Computed values

formula & case & theory & d(Al–Cl), mean over bonds between added atoms and substrate [angstrom] \\
\hline
fluorite PtAl2(110) with one adsorbed Cl atom per cell & 148 Å² surface cell & DFT-r2SCAN & 2.33 \\